Calculations on the etch step (*O)3SiH + HCl(g) → (*O)2SiHCl + *OH (HCl breaking the Si-O back bond) on α-cristobalite SiO2(101) with 4.9 single silanols per nm² (1.63 nm² cell) with RPBE//r2SCAN+rVV10 (remark: r2SCAN+rVV10 missed its lab check on barriers) yield a reaction barrier measured from the adsorbed initial state of 1.51 eV, a ΔE‡ measured from the separated reactants of 1.34 eV and an activation energy of the reverse reaction of 0.17 eV.

With RPBE//r2SCAN+rVV10, we obtain for the reaction GeH3Cl(g) → GeH3* + Cl* (dissociative adsorption; the two halves go to facing atoms of two dimer rows) at whichever two nearby dimer atoms give the lowest path (bare Si and bare Si) on bare silicon (001) wafer surface, 2×1 reconstructed (2.36 nm² slab cell) (remark: r2SCAN+rVV10 missed its lab check on barriers; a state with two lone dangling bonds may have a lower, spin-polarized form; the saddle may be that of another motion) an activation energy with respect to the adsorbed reactant of 0.04 eV, an apparent barrier referenced to separated reactants of 0.08 eV, a reverse reaction barrier of 1.61 eV and an energetic span δE, max(Ej − Ei) with state j after state i of 0.08 eV.